DFT results

r²SCAN+rVV10 predicts that germanium(II) fluoride (GeF2) (P212121) has a net moment of 0.0 μB/atom.
DFT (r2SCAN) predicts that Ag6Cs12F19 (P1) has a volume of 23 Å³/atom.
DFT (r2SCAN) gives RhMnP (P-62m) a volume of 13 Å³/atom.
DFT (r2SCAN) gives TaMnSi (Pnma) a bulk modulus of 211 GPa.
r²SCAN+U predicts that Mn2Sr4O7 (C2/m) has an energy of formation of -2.8 eV/atom.
r²SCAN+U+rVV10 predicts that Ti2MnCl6 (C2/m) has a volume of 23 Å³/atom.
r²SCAN+rVV10 predicts that Ba2Sb (I4/mmm) has a volume of 43 Å³/atom.
DFT-PBE predicts that Al2PtLa (Cmcm) has a volume of 21 Å³/atom.